Calculated properties

hexagonal TiMoSe4 in P-6m2, arsenic dopant on a selenium site (AsSe) (next to 3 Mo), substituted fraction x = 1/16 | PET-MAD-S 1.6 (machine-learned potential) (remark: doubtful: it includes the strain energy of another functional's geometry) | substitution energy: 1.10 eV
GeSi3O8 in C2/m, N substituting for O (site 1 of 3), 1 in 24 | DFT (PBEsol) | substitution energy: 4.50 eV
hexagonal TiSeTe in P-6m2, antimony dopant on a tellurium site (SbTe), substituted fraction x = 1/8 | MACE-MPA-0 (machine-learned potential) (remark: doubtful: it includes the strain energy of another functional's geometry) | substitution energy: 1.00 eV
Sn2Ge3Si3 in P3m1, As substituting for Ge (site 3 of 3), 1 in 12 | r2SCAN+D3(BJ) (remark: doubtful: it includes the strain energy of another functional's geometry) | substitution energy: -0.03 eV
rhombohedral ordered Zn0.5Cd0.5Ge0.5Si0.5O3 in R3, copper dopant on a cadmium site (CuCd), substituted fraction x = 1/4 | DFT (r2SCAN) | substitution energy: 1.84 eV
MgSiO3 in R32, Ga substituting for Si, 1 in 8 | PET-OMat-S (machine-learned potential) | substitution energy: 3.22 eV
2H-WTe2, sulfur dopant on a tellurium site (STe), substituted fraction x = 1/16 | SevenNet-0 (machine-learned potential) (remark: doubtful: it includes the strain energy of another functional's geometry) | substitution energy: -0.96 eV
orthorhombic TiSi in Cmmm, niobium dopant on a titanium site (NbTi), (100)-oriented, in-plane biaxial strain of +1.2%, 1 of 16 sites doped | PET-OMat-S (machine-learned potential) | substitution energy: 0.52 eV